- K₂Te (space group Fm3̄m, cubic): DFT-r2SCAN calculated least direct gap 2.65 eV
- GdAl₂ (space group Fd3̄m, cubic): rev-vdW-DF2 volume 20.4 Å³ per atom